formula	space group	theory	remark	magnetization M [Bohr magnetons per atom]
AlHF2	No. 46	PBE	-	0.00
Mn2MoO6	No. 149	r2SCAN+U	-	0.22
Sr4CrSe5	P21/m	r2SCAN+rVV10	-	0.00
Ni3Be2Zn3	No. 123	r2SCAN	-	0.00
SbTeI	No. 62	r2SCAN+rVV10	-	0.00
Ca5SiSb2	Pnma	r2SCAN+rVV10	-	0.00
MgFeGe	No. 62	PBE	-	0.00
CeCo4P2	No. 65	r2SCAN	-	0.75
SrAg2SiS4	I-42m	HSE06	-	0.00
Ti3P	No. 62	r2SCAN	-	0.00
La2RuOsGe2	P-4m2	r2SCAN	-	0.00
Cs3AlH4I2	No. 5	r2SCAN	-	0.00
AgTaCl7	P21/m	r2SCAN+rVV10	the magnetic order is undecided	0.11
Dy3TiBi5	Pbcm	r2SCAN+rVV10	4f moments left out	0.00
Li2MnSiO4	Pmn21	r2SCAN+U	-	0.00
ScOs3B2	No. 191	r2SCAN	-	0.00
K2VO(O2)2F	No. 62	r2SCAN	-	0.00
Ba3Ho4O9	No. 174	r2SCAN	4f moments left out	0.00
BaAuSb2	No. 11	r2SCAN	-	0.00
Li2SnSe3	No. 148	r2SCAN+rVV10	-	0.00
NiPa2O6	No. 136	r2SCAN+U	-	0.00
LaPdAs	No. 109	r2SCAN	-	0.00
KNa2Cu3Te3	P4/nmm	r2SCAN+rVV10	-	0.00
AcAl2Ge2	No. 139	r2SCAN	-	0.00
KPbF3	No. 148	PBE0	-	0.00
MgTe	P42/mnm	r2SCAN+rVV10	-	0.00
K2Ag	No. 191	PBE	-	0.00
ZrNiPb	F-43m	r2SCAN	-	0.00
Ti3Fe2Sb2	No. 160	r2SCAN	-	0.29
ScNbNiC3	P4/nmm	r2SCAN	-	0.00
La3CoN5	No. 140	r2SCAN	-	0.11
AlMoSCl4	No. 15	r2SCAN+U+rVV10	-	0.00